Computed values

compound	symmetry	system	functional	density of states N(E) averaged over approximately E_F ± 0.4 eV [states/eV per atom]	spin polarization near the Fermi level [%]	maximum atom-resolved spin moment [μ_B]
TiVO₄ (titanium vanadium oxide)	I-4m2	relaxed from F₂₂₂	DFT (r2SCAN)	0.419	98.71	0.832